DFT results

Calculations on a B dopant on a C site (next to 1 Si and 3 Ti) in Ti₂SiMoC₄ (P3m1, No. 156) (1 in 16) with SG4 yield a density of states within about 0.4 eV of the Fermi level of 0.416 states/eV per atom. Calculations on a neutral Ti vacancy defect (site 1 of 2) in TaTi₃C₄ (Cmmm, No. 65) (32-atom cell) with PBEsol yield a density of states within about 0.4 eV of the Fermi level of 0.269 states/eV per atom. With HSE06, we obtain for a Na dopant on a Si site in Mn5Si3-type Y₅Si₃ (1 in 12) a density of states within about 0.4 eV of the Fermi level of 0.528 states/eV per atom. With r2SCAN, we obtain for an Y dopant on a La site in La₂Ru₂CGe₂ (C2/m, No. 12) (1 in 8) a density of states within about 0.4 eV of the Fermi level of 0.474 states/eV per atom. With r2SCAN+rVV10, we obtain for CoNi₂Cu₂ (I4mm, No. 107) a density of states within about 0.4 eV of the Fermi level of 0.875 states/eV per atom, a spin polarisation near the Fermi level of -62.86 % and a largest spin moment on one atom of 1.962 μB. Calculations on a neutral Hf antisite on the Rh site in Hf₄RhAu (P4/mmm, No. 123) (24-atom cell) with PBEsol yield a density of states within about 0.4 eV of the Fermi level of 0.839 states/eV per atom. With r2SCAN+D3(BJ), we obtain for a neutral Pd antisite on the Rh site in LaRhPdGa₂ (P4/nmm, No. 129) (30-atom cell) a density of states within about 0.4 eV of the Fermi level of 0.537 states/eV per atom. Calculations on an Al dopant on an In site in Pt₄Pd₅In₄ (P1̄, No. 2) (1 in 8) with HSE06 yield a density of states within about 0.4 eV of the Fermi level of 0.317 states/eV per atom.